Computed values

Compound, Case, Functional, Remark, Quadrupole coupling C_Q of ⁷¹Ga [MHz]
amorphous InGaZnO4 with a low mass density of 5.24 g cm⁻³, "Ga atom (bonded to 4 O; 3.58 Å from the defect) at an O vacancy holding two H (charge +2; as one H on metal and a hydroxyl; the missing O was bonded to 2 Ga and 1 Zn; nearest metals Ga at 1.9 Å, Ga at 1.9 Å, Zn at 2.6 Å, In at 3.6 Å and Ga at 3.8 Å)", HSE06 on r2SCAN geometries, such values missed their lab check; a learned potential made the glass, -21.3